Calculated properties

SevenNet-0 (machine-learned potential) run on Li2Al2SiS6 in Cc finished: bulk elastic modulus = 27 GPa
PET-OMAD-S (machine-learned potential) run on orthorhombic ordered Cd0.25Hg0.75S in #25 finished: ΔE vs. I-42m order = -0.423 meV per atom
PET-OMat-S (machine-learned potential) run on orthorhombic Ca2GeAs2 in #36 finished: lowest zone-center optical phonon frequency (negative if imaginary) = 57.19 1/cm
r2SCAN run on monoclinic HfNbCrN3 in #15 finished: net magnetic moment μ = 0.49 μB per atom
HSE06 run on MnRu3Ga4 in P4/mmm finished: electronic density of states near the Fermi level (within about 0.2 eV) = 0.233 states/eV per atom, near-EF spin polarization = -1.73 %, largest atomic spin magnetic moment = 4.285 Bohr magnetons
PBEsol run on triclinic LiSeO4 in #2 finished: total (electronic + ionic) dielectric constant = 6.5
EAM (force field) run on cubic Pd3Al in #221 finished: bulk elastic modulus = 153 GPa
HSE06+D3 run on triclinic C6H12N2O8 in #2 finished: computed minimum direct band gap = 5.489 eV
r2SCAN run on orthorhombic Ti2N2S in #36, -2% uniaxial strain along [001] finished: computed Eg = 1.57 eV
PBEsol run on Heusler TaCo2Al, +1% biaxial strain in the (001) plane finished: mean atomic volume = 13.0 Å^3/atom
r2SCAN run on tetragonal TaCu4Al3 in #123 (remark: doubtful) finished: electronic density of states near the Fermi level (within about 0.2 eV) = 0.225 states/eV per atom
HSE06+D3 run on monoclinic Hf2TeSH2Br2 in #6 finished: computed minimum direct band gap = 2.422 eV, optical transition energy (median) = 6.244 eV
HISS run on Re3Si in Fm-3m finished: mean atomic volume = 13.7 Å^3/atom
PET-OMat-S (machine-learned potential) run on Cr2Fe in Fmmm finished: mean atomic volume = 11.4 Å^3/atom
r2SCAN run on monoclinic C8H6Te2 in #14, at 1 GPa finished: CBM effective mass = 1.81 m_0
PBEsol run on orthorhombic Pb3SeTe2 in #59 finished: density = 8.331 g cm⁻³, ⟨dNN⟩ = 3.102 Å, cell length a = 4.470 Å, length of lattice vector b = 13.42 Å, unit-cell parameter c = 6.350 Å, average distance from the Pb site to its 6 nearest neighbors = 3.169 Å